- a-Ga-Zn-O (cation ratio Ga:Zn = 2:1), Zn atom (bonded to 4 O at 1.90 to 2.15 Å), defect-free, quenched sample 3: r²SCAN (remark: such values missed their lab check; a learned potential made the glass; the sign means little, as η is near 1) C_Q (e²qQ/h) of ⁶⁷Zn 21.0 MHz, ηQ 0.90
- a-Ga-Zn-O (cation ratio Ga:Zn = 1:2), Zn atom (bonded to 4 O; 3.65 Å from the defect) at an O vacancy holding one H (charge +1; as H on metal; the missing O was bonded to 1 Ga and 2 Zn; nearest metals Ga at 1.8 Å, Zn at 1.9 Å, Zn at 2.4 Å, Zn at 3.3 Å and Zn at 3.4 Å): HSE06 on r²SCAN geometries (remark: such values missed their lab check; a learned potential made the glass; the sign means little, as η is near 1) C_Q (e²qQ/h) of ⁶⁷Zn 24.3 MHz